First-principles data

Formula; Symmetry; System; Functional; Result
trigonal NbW2MoSe8; P3m1, no. 156; Sb_W (site 2 of 2), 1 of 8 replaced; r2SCAN+D3(BJ); substitution energy E_sub 4.44 eV
tetragonal Na3Cu2F5; I4/mmm, no. 139; -; PET-MAD-S 1.6 (machine-learned potential); cell volume per atom 11.9 Å^3/atom